At the r2SCAN+rVV10 level, VTaAg6S8 (P-4m2, No. 115) shows a quadrupole coupling size (V) of 0.158 MHz and a highest NQR line (V) of 0.034 MHz.

At the r2SCAN meta-GGA level, Au4Mg2Ca2Ba3 (P-3m1, No. 164) shows a quadrupole coupling size (Mg) of 10.1 MHz and a highest NQR line (Mg) of 3.04 MHz.

At the r2SCAN meta-GGA level, Pd2BiSb (Pbcm) shows a quadrupole coupling size (Sb) of 49.8 MHz and a highest NQR line (Sb) of 13.8 MHz.

According to r2SCAN meta-GGA, Ta2Ru5GaB2 (P4/mbm) has a quadrupole coupling size (Ga) of 11.2 MHz, a highest NQR line (Ga) of 5.60 MHz, a field gradient Vzz (B) of 0.24 ×10²¹ V/m², a field gradient's asymmetry (B) of 0.53, a quadrupole coupling size (B) of 0.233 MHz and a highest NQR line (B) of 0.122 MHz.

According to r2SCAN meta-GGA, Cu10HfSr (Pmmm, No. 47) has a quadrupole coupling size (Hf) of 1518 MHz and a highest NQR line (Hf) of 317 MHz.

According to r2SCAN meta-GGA, LaCo2Zn (R3m) has a quadrupole coupling size (Zn) of 17.0 MHz and a highest NQR line (Zn) of 5.10 MHz.

At the r2SCAN meta-GGA level, Ni6VTi (P-6m2, No. 187) shows a quadrupole coupling size (V) of 3.95 MHz and a highest NQR line (V) of 0.847 MHz.

According to r2SCAN meta-GGA, GdScO3 (Pnma) has a quadrupole coupling size (Sc) of 6.22 MHz and a highest NQR line (Sc) of 1.20 MHz.

According to r2SCAN meta-GGA, paralstonite barium calcium carbonate has a quadrupole coupling size (Ca) of 1.20 MHz and a highest NQR line (Ca) of 0.239 MHz.

According to r2SCAN+rVV10, InPbRbCl6 (P-31c, No. 163) has a quadrupole coupling size (Cl) of 19.5 MHz and a highest NQR line (Cl) of 10.5 MHz.

According to r2SCAN meta-GGA, MnCu3CsSe4 (P2_1/m, No. 11) has a quadrupole coupling size (Mn) of 17.5 MHz and a highest NQR line (Mn) of 5.23 MHz.

At the r2SCAN+rVV10 level, BiBa2Se4 (Pbam, No. 55) shows a quadrupole coupling size (Bi) of 226 MHz and a highest NQR line (Bi) of 37.7 MHz.

According to r2SCAN meta-GGA, Pt2MnIn (Pmmn) has a quadrupole coupling size (In) of 20.7 MHz and a highest NQR line (In) of 3.36 MHz.

At the r2SCAN meta-GGA level, ZrNa2KF8 (P2/m, No. 10) shows a quadrupole coupling size (Na) of 2.69 MHz, a highest NQR line (Na) of 1.48 MHz, a field gradient Vzz (Zr) of -3.77 ×10²¹ V/m², a field gradient's asymmetry (Zr) of 0.79, a quadrupole coupling size (Zr) of 16.1 MHz and a highest NQR line (Zr) of 4.40 MHz.

At the r2SCAN meta-GGA level, TlAgMoO5 (C2/c) shows a quadrupole coupling size (Mo) of 1.21 MHz and a highest NQR line (Mo) of 0.354 MHz.

According to r2SCAN meta-GGA, Co3GeSi2 (P6/mmm, No. 191) has a quadrupole coupling size (Ge) of 147 MHz, a highest NQR line (Ge) of 24.5 MHz, a field gradient Vzz (Si) of -6.38 ×10²¹ V/m² and a field gradient's asymmetry (Si) of 0.00.